Computed values

When an O atom (bonded to 1 In, 1 Ga and 1 Zn at 1.80 to 2.02 Å) in amorphous InGaZnO4 of low density (4.75 g/cm³) (defect-free, quenched sample 5) is calculated with LAK on r²SCAN geometries (remark: such values missed their lab check; a learned potential made the glass), the quadrupole coupling C_Q of ¹⁷O is 4.34 MHz.
When an O atom (bonded to 1 In and 2 Ga; 3.72 Å from the defect) at interstitial H (charge -1; as H on metal; nearest metals Ga at 1.7 Å, In at 2.0 Å, Ga at 3.3 Å, In at 3.3 Å and In at 3.4 Å) in amorphous ternary oxide containing indium and gallium in a mole ratio of 1 to 1 is calculated with r2SCAN meta-GGA (remark: such values missed their lab check; a learned potential made the glass; usually not the lowest form at this charge), the quadrupole coupling C_Q of ¹⁷O is 4.96 MHz and the field-gradient asymmetry η is 0.37.